First-principles data

## AlCuTa₂ (space group P4/mmm)
PBEsol results
enthalpy of formation: -0.1 eV/atom

## antiperovskite InTi₃C
rev-vdW-DF2 results
enthalpy of formation: -0.6 eV/atom

## Cu₂Sb (space group P4/nmm)
r2SCAN results
remark: doubtful: it includes the strain energy of another functional's geometry
enthalpy of formation: 0.0 eV/atom
measured: formation enthalpy = -12.6 kJ/mol (298 K)

## CsCl-type TlCa
optB88-vdW results
enthalpy of formation: -0.5 eV/atom
measured: formation enthalpy = -163.2 kJ/mol, or -0.8457 eV/atom